clean InN(0001̄)-(2×2) with In adatoms, reaction H2(g) → H* + H* (dissociative adsorption; H goes to the N rest atom and H to the In adatom) at an adatom and the nearest rest atom (bare In and bare N), A = 1.30 nm² per surface cell; RPBE//r2SCAN+rVV10 (remark: r2SCAN+rVV10 missed its lab check on barriers); forward reaction barrier from the adsorbed state: 0.37 eV; energy of the transition state above the separated reactants: 0.38 eV; activation energy of the reverse reaction: 2.71 eV
diffusion of the interstitial H along the (101) twin boundary in C54 TiSi₂, in the a<b<c setting; r2SCAN meta-GGA (remark: not checked against measurements); segregation energy referenced to the identical defect in bulk TiSi₂ (negative values favor segregation): 0.07 eV
bare Pt(111), surface Pt atom (bonded to H and 9 Pt; level with the adsorbate-free surface's top heavy atom; one of 6 alike) beside reacted B2H6 (split into B2H3 (on Pt) and 3 × H (on Pt)), coverage 0.94 per nm²; PBEsol ΔSCF on r2SCAN+rVV10 geometries (remark: its lab check passed, but had no case like this; other products may be lower); Pt 4f7/2 core-level binding energy (CLBE, Fermi-level reference, aligned to one measured peak): 70.88 eV; XPS chemical shift of Pt 4f7/2 from the substrate component: -0.19 eV
Si-site vacancy in the interface region of SiO₂ on a 4H-SiC(11̄00) substrate, 2.1 Å into the 4H-SiC from interface 2, at a site bonded to 4 C, Fermi level at the VBM of 4H-SiC, against Si; HSE06 hybrid DFT (remark: one site in one model; not checked against measurements); ΔH_f (q = -1): 9.50 eV; ΔH_f (q = -2): 12.15 eV; ΔH_f (q = -3): 15.33 eV
amorphous InGaZnO4 with 6.9 OH per nm², band of the O-H stretch of weakly hydrogen-bonded OH bonded to Ga (one mode per cell) at the reacting site after the step O-ZrCl3* + H2O → O-ZrCl2(OH)* + HCl (earlier: ZrCl4 binds at O-H and loses Cl as HCl), 1.2 nm² cell; rev-vdW-DF2 (remark: such values missed their lab check in r2SCAN+rVV10; one small patch, and a learned potential made the glass; other bonds also changed, which the equation doesn't show; the product may have lower forms); harmonic vibrational wavenumber ν̃: 3595 cm⁻¹
cubic SrTiO₃ (Pm-3m) with Ge at 12.5% of the Ti positions and a dopant density of 2.1 × 10²¹ /cm³, without spin-orbit coupling, periodic arrangement of neutral dopant atoms, undoped bulk r2SCAN cell dimensions; LAK on r2SCAN geometries (remark: the same calculation in HSE06 missed its lab check); calculated energy gap change due to doping, between the band edges of host character: 0.029 eV
a-Al₂O₃-coated a-In₃GaZn₂O₈, O atom (bonded to 1 H at 0.97 Å and 3 Al at 1.91 to 1.99 Å; bonded to the added H; 4.6 Å into the amorphous Al2O3 from the interface) at an O vacancy with added H and F (charge +2; 1.5 Å into the amorphous Al2O3 from the interface) in a stack; r2SCAN ΔSCF on HSE06 geometries (remark: atoms' shifts narrowly missed their lab check; one small model of the interface; includes a wider rearrangement of the stack); O 1s binding energy shift with respect to the same atom without the defect: 3.44 eV
Ge (Fd-3m) with Mg on 3.12% of the Ge sites (1.4×10²¹ cm⁻³), periodic array of neutral dopants, at the undoped r2SCAN lattice, no spin-orbit coupling, conduction band edge taken at L; HSE06 on r2SCAN geometries (remark: not checked against measurements); Γ-valley energy relative to the conduction band minimum in the undoped host: -0.047 eV; shift of the Γ-point conduction band valley relative to E_C after doping: 0.032 eV; energy of the Δ valley (0.81 of the way from Γ to X) above the conduction band minimum in the undoped host: 0.323 eV; change from undoped to doped in the band-edge-referenced energy of the conduction valley 0.81 of the way from the zone centre to X: -0.015 eV